Compound; System; Method; Remark; Log10 of the uptake rate on Mo(110) over that on Si3N4 (150 °C); Log10 of the uptake rate on Mo(110) over that on Si3N4 (250 °C); Log10 of the uptake rate on Mo(110) over that on Si3N4 (350 °C)
bare Mo(110) versus amorphous Si3N4 with 4.3 NH2 and 4.3 NH per nm²; "initial uptake of tricarbonyl(cycloheptatriene)molybdenum after the inhibitor bis(dimethylamino)dimethylsilane (100 Pa; a full layer wherever it stays), precursor pressure at the surface 10 Pa"; transition-state theory on optB88-vdW//r2SCAN+rVV10 (no better than guessing on published processes); "r2SCAN+rVV10 missed its lab check on sticking probabilities; first steps on ideal surfaces, not a film's selectivity; one patch of a glass that a learned potential made; the slab has a lower form; this approach missed its lab check on selectivity; uptake on Mo(110) is rough"; 2.4; 1.6; 1.1